First-principles data

* Q³ α-cristobalite SiO2(101) surface (4.9 SiOH nm⁻²), band of the O-H stretch of weakly hydrogen-bonded OH bonded to Hf and Si (one mode per cell) at the reacting site after the step Ta-O-H* + HfCl4 → Ta-O-HfCl3* + HCl (earlier: TaCl5 binds at O-H and loses Cl as HCl, then H2O replaces the grafted group's Cl with OH, releasing HCl (four times)), cell area 1.6 nm²: r2SCAN+rVV10 (remark: the product may have lower forms) mean bond distance of the stretching bonds 0.975 Å, longitudinal Cartesian force constant between the bonded atoms 43.3 eV/Å², H···Cl hydrogen bond distance 2.35 Å